Simulation summary

At the HISS level, ScNbMoGa [P4mm, no. 99] (+0.5% (110) biaxial strain) shows a frequency of the lowest Γ-point optical mode (negative values denote imaginary frequencies) of 85.09 1/cm.
According to HISS, V2MnIr2Ru [I4mm] has a computed band gap of 0.00 eV.
At the CAM-B3LYP level, Cd2Be2S3Se [Amm2] (at 10 GPa) shows a computed E$_{g}$ (direct) of 5.585 eV.
At the DFT (r2SCAN) level, Mg2PbSiSb4 [I-4] (-0.8% biaxial strain in the (001) plane) shows an E$_{strain}$ of 0.686 meV per atom and an average in-plane stress (σ$_{xx}$ + σ$_{yy}$)/2 (tensile > 0) of -0.417 GPa.
At the r²SCAN+D3(BJ) level, Y3C2 [R-3m] shows a unit-cell edge length a of 3.616 angstrom, a c-axis lattice parameter of 27.96 angstrom, a calculated density of 4.574 g/cm3 and an average nearest-neighbor distance of 2.427 angstrom.
At the hybrid DFT (HSE06) level, BaCaAg2Zn2 [P-3m1] shows a heat of formation of -0.25 eV per atom.
At the LC-ωPBE level, MoBr$_{3}$ (molybdenum(III) bromide) [C2/m, no. 12] shows a net spin moment of 0.00 μB per atom.
According to DFT-PBEsol, Cu$_{3}$Sn$_{2}$Pb [R32, no. 155] (constrained to the Ir$_{3}$Sn$_{2}$Pb lattice) (remark: doubtful) has an electronic density of states near the Fermi level (within about 0.4 eV) of 0.365 states/eV per atom.
According to DFT (r2SCAN), Ga$_{3}$PN$_{2}$ [Cmc2$_{1}$, no. 36] has a volume per atom of 13.9 Å^3/atom.
According to DFT (r2SCAN), Cd2Zn4S5Se [R3m] has a harmonic average of the effective mass of holes over crystal directions of 0.443 m₀.
According to DFT (r2SCAN), Pb$_{4}$MgS$_{3}$Se$_{2}$ [I4mm, no. 107] (constrained to the Pb$_{4}$CdS$_{3}$Se$_{2}$ lattice) has an average nearest-neighbor distance of 2.768 angstrom and an average distance from the Mg site to its 6 nearest neighbors of 2.873 angstrom.
According to PET-MAD-S 1.6 (machine-learned potential), Sr4CdHgAs4 [Cm] has a heat of formation of -1.10 eV per atom.
According to HSE12s, paramontroseite vanadium(IV) oxide (-1.2% (010) biaxial strain) has a net spin moment of 0.33 μB per atom.
At the MACE-MPA-0+D3(BJ) (machine-learned potential) level, BiSb3Te4Br4 [Cm] shows a polycrystalline shear modulus in the Voigt-Reuss-Hill approximation of 8.42 GPa, a Young's modulus E in the Hill approximation of 22.10 GPa, a highest zone-center phonon frequency of the computed cell of 176.4 1/cm, an energy of mixing ΔE$_{mix}$ (reference states: SbTeBr and BiTeBr, both in space group P21/m) of 0.239 meV per atom and a VRH Poisson's ratio of 0.313.
According to r²SCAN+D4, BeHg$_{4}$S$_{4}$Te [R3m, no. 160] has a volume per atom of 25.0 Å^3/atom.
At the hybrid DFT (HSE06) level, Ga4AlP4Sb [Imm2] shows a heat of formation of -0.45 eV per atom.
According to r²SCAN+rVV10, InGeI2Br [Cm] has a heat of formation of -0.67 eV per atom.
At the MS1 level, MoMnFeAl [P4mm, no. 99] (+1.2% (100) biaxial strain) shows a computed band gap of 0.00 eV.
According to hybrid DFT (HSE06), La$_{2}$YRh$_{3}$C$_{6}$ [C2, no. 5] has a heat of formation of -0.48 eV per atom.
According to DFT-PBEsol, TiTa$_{2}$W$_{3}$ [P4/mmm, no. 123] (remark: without LO-TO splitting) has an ω$_{max}$(Γ) of 276 1/cm.
According to DFT-PBEsol, Cs2Na2SeTe [P4mm] has a volume per atom of 35.8 Å^3/atom.
At the SevenNet-0 (machine-learned potential) level, AgCuF$_{6}$ [R$\bar{3}$, no. 148] shows a K$_{0}$ of 20 GPa.
According to DFT (r2SCAN), TaNb$_{2}$Ru$_{6}$Pt$_{3}$ [C2/m, no. 12] has a volume per atom of 14.8 Å^3/atom.
At the DFT (r2SCAN) level, BaZnF5 [C2/c] shows a volume per atom of 17.7 Å^3/atom.